Calculated properties

compound & method & remark & site-to-site standard deviation of the filled KS defect state, q = -1, hydroxyl plus two trapped electrons [eV] \\
\hline
hydrogen interstitial (H_i) in a-Ga-Sn-Zn-O with Ga:Sn:Zn = 1:2:4 & HSE06 (relaxed in HSE06) & a learned potential made the glass; not checked against measurements; leaves out levels buried in the valence band & 0.20 \\